Calculations on the reaction Ru(tmm)(CO)3 → Ru(tmm)(CO)2* + CO (Ru(tmm)(CO)3 = tricarbonyl(trimethylenemethane)ruthenium) at a full inhibitor layer of aniline (bound by aniline + OH* → C6H6N* + H2O; 4.5 per nm²), less one molecule per cell, on amorphous Al2O3 film surface with an areal OH density of 7.2/nm² (slab cell with a surface area of 1.11 nm²) with HSE06-D3(BJ)//r2SCAN+rVV10 (remark: not checked against measurements; from a constrained structure, not a true saddle; one patch of a glass that a learned potential made; the slab has a lower form) yield an apparent barrier (transition state vs. separated reactants) of 3.35 eV, an ETS − EIS, with the adsorbed state as initial state (IS) of 3.89 eV and a ΔETS = ETS(with inhibitor) − ETS(without inhibitor), best site on each surface of 2.60 eV.
With rev-vdW-DF2//r2SCAN+rVV10, we obtain for the reaction [C5H4N]* + MoO2Cl2 → Cl* + [C5H4N]MoO2Cl* at a full inhibitor layer of pyridine (bound by pyridine → C5H4N* + ½ H2; 4.5 per nm²), less one molecule per cell, on bare TiN(100) (1.78 nm² cell) (remark: not checked against measurements; from a constrained structure, not a true saddle; the top may be a constrained point on the way into the layer) an apparent barrier (transition state vs. separated reactants) of -0.19 eV.
With optB88-vdW//r2SCAN+rVV10, we obtain for the reaction [CH3O3S]* + HfCl4 → Cl* + [CH3O3S]HfCl3 at a full inhibitor layer of methanesulfonic acid (bound by MeSO3H + NH2* → CH3SO3* + NH3; 3.4 per nm²) on NH2/NH-terminated amorphous Si3N4 (4.3 NH2/nm², 4.3 NH/nm²) (slab cell with a surface area of 1.16 nm²) (remark: not checked against measurements; from a constrained structure, not a true saddle; its edge-sharing tetrahedra may be unusually reactive; one patch of a glass that a learned potential made; the slab has a lower form) an apparent barrier (transition state vs. separated reactants) of 0.59 eV and an ETS − EIS, with the adsorbed state as initial state (IS) of 1.95 eV.
Calculations on the reaction Ru(tmm)(CO)3 → Ru(tmm)(CO)2* + CO (Ru(tmm)(CO)3 = tricarbonyl(trimethylenemethane)ruthenium) at a full inhibitor layer of butylphosphonic acid (bound by BuPO3H2 + OH* → PC4H10O3* + H2O; 0.7 per nm²) on SiOCH, modeled as methylated amorphous SiO2 with 2.8 Si-CH3 and 1.4 OH per nm² (slab cell with a surface area of 1.45 nm²) with rev-vdW-DF2//r2SCAN+rVV10 (remark: not checked against measurements; one patch of a glass that a learned potential made; the slab may have a lower form) yield an apparent barrier (transition state vs. separated reactants) of 1.39 eV, an ETS − EIS, with the adsorbed state as initial state (IS) of 1.91 eV, a ΔETS = ETS(with inhibitor) − ETS(without inhibitor), best site on each surface of 0.18 eV, an adsorbed-product state energy with respect to the isolated reactants of 1.32 eV and a ΔE, separated reactants → separated products of 1.47 eV.
With r2SCAN+rVV10, we obtain for the reaction RuO4 → RuO3* + O* at a full inhibitor layer of benzotriazole (bound by benzotriazole → C6H5N3*; 1.9 per nm²) on clean ruthenium (0001) surface (slab cell with a surface area of 1.57 nm²) (remark: not checked against measurements; from a constrained structure, not a true saddle) an apparent barrier (transition state vs. separated reactants) of -4.88 eV and a ΔETS = ETS(with inhibitor) − ETS(without inhibitor), best site on each surface of 0.38 eV.
Calculations on the reaction HfCpCl3 → Hf(C5H5)Cl2* + Cl* (HfCpCl3 = trichloro(cyclopentadienyl)hafnium) at a full inhibitor layer of acetylacetone (enol) (bound by Hacac → C5H7O2* + ½ H2; 2.7 per nm²) on clean copper (111) surface (slab cell with a surface area of 1.48 nm²) with rev-vdW-DF2//r2SCAN+rVV10 (remark: not checked against measurements; a higher saddle may lie on the way; the inhibitors move aside, over an unknown barrier) yield an apparent barrier (transition state vs. separated reactants) of 0.59 eV, an ETS − EIS, with the adsorbed state as initial state (IS) of 1.15 eV and a ΔETS = ETS(with inhibitor) − ETS(without inhibitor), best site on each surface of 1.16 eV.
Calculations on the reaction HfCl4 → HfCl3* + Cl* at a full inhibitor layer of butylphosphonic acid (bound by BuPO3H2 → PC4H10O3* + ½ H2; 5.9 per nm²), less one molecule per cell, on clean molybdenum (110) surface (slab cell with a surface area of 1.54 nm²) with rev-vdW-DF2//r2SCAN+rVV10 (remark: not checked against measurements; a lower path may exist; an unconfirmed saddle; the reference layer relaxed to a lower form; the top may be a constrained point on the way into the layer) yield an apparent barrier (transition state vs. separated reactants) of 1.61 eV, an ETS − EIS, with the adsorbed state as initial state (IS) of 1.96 eV and a ΔETS = ETS(with inhibitor) − ETS(without inhibitor), best site on each surface of 4.46 eV.
Calculations on the reaction O-H* + HfCp(NMe2)3 → O-Hf(C5H5)(NMe2)2* + HNMe2 (HfCp(NMe2)3 = (cyclopentadienyl)tris(dimethylamido)hafnium) at a full inhibitor layer of butylamine (bound by BuNH2 + OH* → C4H10N* + H2O; 4.2 per nm²) on amorphous HfO2 film surface with an areal OH density of 6.7/nm² (slab cell with a surface area of 1.19 nm²) with ωB97M-V//r2SCAN+rVV10 (remark: not checked against measurements; a higher saddle may lie on the way; from a constrained structure, not a true saddle; one patch of a glass that a learned potential made; the true top may be higher) yield an apparent barrier (transition state vs. separated reactants) of 2.08 eV, an ETS − EIS, with the adsorbed state as initial state (IS) of 3.08 eV and a ΔETS = ETS(with inhibitor) − ETS(without inhibitor), best site on each surface of 3.89 eV.